Q: What does DFT (PBEsol) give for Ga2AlSb3 in I-4m2, No. 119 (with -1% equibiaxial strain applied parallel to (001))?
A: The a-axis length is 4.300 Å and the cell length c is 18.51 Å.

Task: estimate the r2SCAN meta-GGA result for a neutral tantalum vacancy defect in TaWC2 in Pmm2, No. 25 (32-atom simulation cell).
Answer: mean outward NN displacement Δr around the defect 0.149 Å and maximum change in position of a host atom 0.174 Å

Q: What does DFT (PBEsol) give for Ti2Pt2AlAs in Pmn21, No. 31?
A: The calculated band gap Eg is 0.00 eV.

Q: What does DFT (PBEsol) give for a (001) slab of MoAl12 in Im-3, No. 204 (d_slab = 3.8 Å)?
A: The E_surf is 1.38 J m-2.

Task: estimate the PBEsol+D3(BJ) result for zinc blende GaN (remark: doubtful: it includes the strain energy of another functional's geometry).
Answer: heat of formation -0.81 eV atom⁻¹
Measurements on GaN (P63mc) find a formation enthalpy of -37.7 kcal/mol (N2 equilibrium pressure).

Q: What does DFT (PBE) give for InAlO3 in C2/m, No. 12?
A: The minimum optical phonon frequency ω_min at the Γ point (imaginary modes negative) is 78.30 cm⁻¹.

Q: What does DFT (PBE) give for In4NP3 in R3m?
A: The a-axis length is 4.062 Å, the cell length c is 39.91 Å, the calculated density is 4.946 g/cm^3, the average nearest-neighbor distance ⟨dNN⟩ is 2.430 Å and the shortest interatomic distance is 2.190 Å.

Q: What does DFT (PBEsol) give for Mg2HfTiO6 in P4/mmm, No. 123?
A: The elastic constant C44 is 59.28 GPa, the max. Γ phonon freq. (computed cell) is 910.7 cm⁻¹, the Poisson's ratio from the Hill-averaged bulk and shear moduli is 0.302, the polycrystalline longitudinal elastic wave velocity vl is 7.651 km/s, the isotropic aggregate VS is 4.074 km/s and the Debye temperature (elastic) is 590.7 K.

Task: estimate the DFT (PBEsol) result for a substitutional antimony impurity at the silicon site in H2ZnSiO4 in Pm, No. 6 (1 of 4 replaced) (remark: doubtful).
Answer: net spin magnetisation per cell 0.261 μ_B and largest on-site spin moment 0.064 μ_B

Task: estimate the DFT (PBEsol) result for a neutral carbon vacancy defect (next to 6 Ta) in HfTa2C3 in P-3m1, No. 164 (pure-element reservoirs, 24-atom supercell).
Answer: E_f 0.80 eV

Task: estimate the r²SCAN+rVV10 result for a substitutional selenium impurity at the nitrogen site (site 2 of 4) in SbBN2 in P3m1, No. 156 (Se doping level: 25%).
Answer: density of states within about 0.4 eV of the Fermi energy 0.153 states/eV per atom

Q: What does DFT (PBEsol) give for a neutral C interstitial in SnSi4C5 in P3m1 (30-atom cell)?
A: The net spin magnetisation per cell is 2 μ_B and the largest on-site spin moment is 0.345 μ_B.

Task: estimate the DFT (PBEsol) result for the (11-20) surface of LiSn2As2 in R-3m (6.0 Å film).
Answer: average nearest-neighbor distance ⟨dNN⟩ 2.651 Å, film thickness measured between the outermost atomic centers 4.588 Å and shortest interatomic distance 2.494 Å

Q: What does DFT (PBE) give for ZrTi2N3 in Immm?
A: The heat of formation is -1.70 eV atom⁻¹.

Q: What does B3LYP give for a substitutional zinc impurity at the indium site in ScInSi2O7 in C2, No. 5 (1 of 4 replaced)?
A: The calculated width of the largest electronic gap close to EF is 4.938 eV, the calculated E_gap (HOMO-LUMO) is 0.654 eV, the net spin magnetisation per cell is 1 μ_B and the largest on-site spin moment is 0.190 μ_B.

Q: What does DFT-LDA give for TiMoC in P3m1, No. 156 (remark: doubtful: it includes the strain energy of another functional's geometry)?
A: The heat of formation is -0.48 eV atom⁻¹.

Q: What does r2SCAN meta-GGA give for a (010) slab of SrSnS2 in P21/c, No. 14 (d_slab = 5.8 Å)?
A: The IP is 4.04 eV.

Q: What does DFT (PBEsol) give for a substitutional gallium impurity at the aluminum site in Al2Cu in P-3m1, No. 164 (1 of 18 replaced)?
A: The substitutional energy is 0.08 eV.

Task: estimate the PBE0@PBE result for a sheet of InGaSe2 in R3m, No. 160 (1L).
Answer: calculated lowest direct bandgap 3.083 eV

Q: What does PET-OMat-S+D3(BJ) (machine-learned potential) give for a sheet of 3R-MoS2 (2-layer slab)?
A: The cleavage energy is 0.50 J m-2.

Task: estimate the PET-MAD-S 1.6 (machine-learned potential) result for a (110) slab of KNaGeF6 in F-43m, No. 216 (d_slab = 11.7 Å).
Answer: E_surf 0.40 J m-2

Task: estimate the r2SCAN meta-GGA result for a substitutional nickel impurity at the lithium site in LiFe2ZnAs2 in P4mm, No. 99 (1 of 4 replaced) (remark: doubtful: it includes the strain energy of another functional's geometry).
Answer: substitutional energy 1.29 eV

Q: What does PET-OMAD-S (machine-learned potential) give for TiNbGe2 in Cmmm, No. 65?
A: The average volume per atom is 16.1 Å3/atom.

Q: What does GLLB-SC give for As2Se3 in C2/m?
A: The electron effective mass m* is 0.22 m_0.
In the lab, As2Se3 (phase not stated) shows an electron mass of 0.36 m_e.